DFT results

We ran r²SCAN-D4//ωB97X-D3(BJ) on the gas-phase ligand exchange Ir(acac)(cod) + AlH3 → IrH(cod) + AlH2(acac) (acac: acetylacetonate, cod: 1,5-cyclooctadiene) (remark: not checked against measurements) and found that its relative enthalpy ΔH of the singlet TS in step 2 of 2 at 298 K (separated reactants as zero) is -175.8 kJ mol⁻¹.
When a Ce atom occupying a Zr lattice site in ordered Hf0.5Zr0.5O2 (P21) (ordered alloy) is calculated with r²SCAN with HSE06 band edges (remark: less sure for a partly filled d or f shell; the host's gap may be too narrow; not checked against measurements), the E(0/-1) - E_VBM is 3.67 eV and the E_CBM - E(0/-1) is 2.04 eV.